Calculations on orthorhombic Li2BaGeSe2S2 in Fmm2 (cell parameters taken from Li2PbGeSe2S2) with GW (G0W0@PBEsol) yield a calculated band gap of 3.0 eV.
Calculations on LaRhGe in P4/nmm with BLYP yield an energy of formation of -0.8 eV/atom.
Calculations on NaTlBa2Br6 in R3 with LAK (remark: doubtful: it includes the strain energy of another functional's geometry) yield an energy of formation of -2.2 eV/atom.
With r²SCAN, we obtain for C15b MgSnCu4 a density of states within about 0.2 eV of the Fermi level of 0.140 states/eV per atom, a Drude plasma energy (mean over directions) of 4.253 eV and a resistivity times mean free path, ρλ (mean over directions) of 23.34 10⁻¹⁶ Ω m².
Calculations on orthorhombic MgCd2Zn3S6 in Pmm2 with DD-RSH-CAM yield a calculated smallest direct gap of 3.501 eV.
With HSE, we obtain for cubic ordered Ba0.5Sr0.25Ca0.25 in F-43m (remark: without LO-TO splitting) a top optical phonon of 108 cm-1.
With r²SCAN, we obtain for TlGeSbBr6 in P312 (remark: doubtful) a mean electron mass of 0.45 m_e.
Calculations on monoclinic Mo2ReSSe5 in Cm (ε_biax = -0.8% in the (001) plane) with r2SCAN+D3(BJ) yield a density of states within about 0.2 eV of the Fermi level of 0.471 states/eV per atom, an energy relative to the unstrained cell of 1.353 meV/atom and a mean in-plane stress, positive in tension of -1.278 GPa.
With N12, we obtain for monoclinic Cd2Hg2SSe2Te in C2 a volume of 29 Å³/atom.
Calculations on trigonal SrMg2P2 in P-3m1 with PBEsol+D3 yield a volume of 23 Å³/atom.
Calculations on cubic ordered Ba0.25Ca0.75O in Pm-3m with SevenNet-0 (machine-learned potential) yield a volume of 17 Å³/atom.
Calculations on TiAl3-type TaPd3 ([100] axis strained uniaxially by +1.2%) with GGA-PBEsol (remark: without LO-TO splitting) yield a top optical phonon of 215 cm-1.
Calculations on orthorhombic Cu2In in Cmcm (ε_biax = +1.5% in the (001) plane) with HSE yield a density of states within about 0.2 eV of the Fermi level of 0.224 states/eV per atom, an energy relative to the unstrained cell of 1.888 meV/atom and a mean in-plane stress, positive in tension of 1.559 GPa.
Calculations on InGaAl3Sb5 in Imm2 with GGA-PBEsol yield a bulk modulus of 51 GPa.
Calculations on trigonal LaCoPoO6 in P312 with r²SCAN yield a volume of 14 Å³/atom.
With GGA-PBEsol, we obtain for CaAlLaAg in P4mm an energy of formation of -0.3 eV/atom.
Calculations on tetragonal MoRh2Zn in P4/mmm with HSE yield a lowest optical phonon at the zone centre (negative if imaginary) of 138.0 cm⁻¹.
With PET-OMat-S (machine-learned potential), we obtain for tetragonal LaAg4Zn2 in I4/mmm an energy of formation of -0.2 eV/atom.
With SOGGA, we obtain for Ru2Rh in I4/mmm a volume of 13 Å³/atom.
With PBEsol+D3(BJ), we obtain for MgGa2Ge in P4/mmm a density of states within about 0.2 eV of the Fermi level of 0.398 states/eV per atom.
With GGA-PBEsol, we obtain for monoclinic Li2Lu2STe3 in C2 a shear modulus (Hill average) of 5.89 GPa, a Young's modulus (Hill average) of 16.45 GPa, a Poisson's ratio (Hill average) of 0.395, a longitudinal speed of sound in a polycrystal of 2.571 km/s and a transverse speed of sound in a polycrystal of 1.071 km/s.
With r²SCAN, we obtain for hexagonal Zr4InB2Se in P-6m2 a density of 6.432 g/cm³, a mean distance to the nearest neighbour of 2.556 Å, a lattice constant a of 3.522 Å, a lattice constant c of 13.95 Å and a mean distance from the B site to its 6 nearest neighbours of 2.408 Å.
With HSE, we obtain for MgCdO2 in R-3m (+2% biaxial strain in the (0001) plane) a calculated band gap of 2.8 eV.
Calculations on tetragonal Al2SSe2 in I41md with vdW-DF3-opt2 (remark: doubtful: it includes the strain energy of another functional's geometry) yield an energy of formation of -0.9 eV/atom.
Calculations on B2PAs in Pmc21 (-1.2% biaxial strain in the (001) plane) with rSCAN yield an energy relative to the unstrained cell of 5.235 meV/atom and a mean in-plane stress, positive in tension of -5.582 GPa.
With r²SCAN, we obtain for orthorhombic Pd6In3Hf2Ga in Cmmm a density of states within about 0.4 eV of the Fermi level of 0.343 states/eV per atom, a highest zone-centre vibration of the computed cell of 173.9 cm⁻¹ and an energy of mixing from Pd2InHf and Pd2InGa in the P4/mmm structure of -16.61 meV/atom.
With MGGAC, we obtain for Ti6TeSe3 in Amm2 a density of states within about 0.2 eV of the Fermi level of 0.422 states/eV per atom.
With BEEF-vdW, we obtain for cubic LiTiPdGa in F-43m a lowest optical phonon at the zone centre (negative if imaginary) of 174.9 cm⁻¹.
Calculations on Zr2GaN in R-3m with HSE yield an energy of formation of -1.2 eV/atom.
With r2SCAN+SOC, we obtain for tetragonal YTaGe in P4/nmm a density of states within about 0.2 eV of the Fermi level of 0.924 states/eV per atom.
With PET-MAD-S 1.6 (machine-learned potential), we obtain for orthorhombic Ca3SiF2 in Cmcm (remark: without LO-TO splitting) a top optical phonon of 455 cm-1.
Calculations on monoclinic In2GaAlP4 in Cm with evGW0@r2SCAN yield a calculated band gap of 2.1 eV. As measured, Al0.25Ga0.25In0.5P (alloy, F-43m) has a band gap of 2.25 eV (disordered alloy, at direct-indirect crossover composition).